Computed values

formula  space group  case  theory  remark  overall reaction energy per atom removed [eV]
exposed (100) plane of delta-phase ZnCl2  -  reaction Zn* + 2 Cl* + en(g) → Zn vacancy + ZnCl2(en)(g) (en = ethylenediamine) at a top Zn atom (originally bonded to 4 Cl), 1.82 nm² cell  HSE06-D3(BJ)//r2SCAN+rVV10  not checked against measurements  0.92
Ru (bulk)  P63/mmc  etch reaction Ru(s) + 5 CO(g) → Ru(CO)5(g)  r2SCAN+rVV10  -  -3.63
fluorinated bixbyite In2O3(111), with 3.4 F per nm²  -  reaction In* + 3 F* + 3 Zn(C2H5)2(g) → In vacancy + In(C2H5)3(g) + 3 ZnF(C2H5)(g) at a top In atom (originally bonded to 3 O and 3 F), 1.78 nm² cell  rev-vdW-DF2//r2SCAN+rVV10  r2SCAN+rVV10 missed its lab check on which materials etch  4.46
α-AlF3(01-12) at its fivefold site  -  reaction Al* + 3 F* + 2 SiI4(g) → Al vacancy + AlFI2(g) + 2 SiFI3(g) at a top Al atom (originally bonded to 5 F), 1.92 nm² cell  rev-vdW-DF2//r2SCAN+rVV10  r2SCAN+rVV10 missed its lab check on which materials etch  4.44
(10-14) surface of NiCl2  -  reaction Ni* + 2 Cl* + THF(g) → Ni vacancy + NiCl2(THF)(g) at a top Ni atom (originally bonded to 5 Cl), 1.44 nm² cell  rev-vdW-DF2//r2SCAN+rVV10  not checked against measurements  2.03
fluorinated w-ZnO(10-10) (11.9 F/nm²)  -  reaction Zn* + 2 F* + 2 Si(CH3)3(OCH3)(g) → Zn vacancy + Zn(OCH3)2(g) + 2 SiF(CH3)3(g) at a top Zn atom (originally bonded to 4 F and 1 O), 1.34 nm² cell  r2SCAN+rVV10  this method missed its lab check on which materials etch; the surface is metastable, as it has a lower form  2.44
fluorinated α-Al2O3 (0001) surface with an F coverage of 15.3 nm⁻²  -  reaction Al* + 3 F* + NH3(g) → Al vacancy + AlF3(NH3)(g) at a top Al atom (originally bonded to 3 O and 3 F), 1.37 nm² cell  RPBE//r2SCAN+rVV10  not checked against measurements  0.95
ZrF4 (bulk)  C2/c  etch reaction ZrF4(s) + 3 HCl(g) → ZrFCl3(g) + 3 HF(g)  r2SCAN+rVV10  -  3.18